Simulation summary

| Compound | Space group | Method | Result |
|---|---|---|---|
| tetragonal intermetallic HfPtGa5 | P4/mmm | r²SCAN | product of resistivity and electron mean free path along the least favourable axis 20.1 ×10⁻¹⁶ Ω m² |
| Ba4CeIr3O12 | C2/m | r²SCAN | product of resistivity and electron mean free path along the least favourable axis 79.2 ×10⁻¹⁶ Ω m²; transport spin polarization -57 % |